Calculated properties

| Crystal | Method | Remark | Thermodynamic threshold (T = 0 K) [eV] |
|---|---|---|---|
| reaction GaClI(g) + e⁻ → GaI⁻(g) + Cl(g) | PBE0-D3(BJ)//ωB97X-D3(BJ) | not checked against measurements | 1.72 |
| dissociative electron ionisation of an isolated SeBr molecule (products: Se, Br⁺, 2 e⁻) | B2GP-PLYP-D3(BJ)//ωB97X-D3(BJ) | not checked against measurements | 13.92 |